We ran GFN1-xTB (tight binding) on AlGa₂BAs₄ in R3m and found that its bulk elastic modulus is 75 GPa. When ZnHgCdMgTe₄ in Pm is calculated with PBEsol, the bulk elastic modulus is 42 GPa. When HfKO₃ in C2/m is calculated with MACE-MPA-0 (machine-learned potential), the bulk elastic modulus is 96 GPa. When Al₂GaAs₃ in C222₁ is calculated with PET-OMAD-S (machine-learned potential), the bulk elastic modulus is 66 GPa.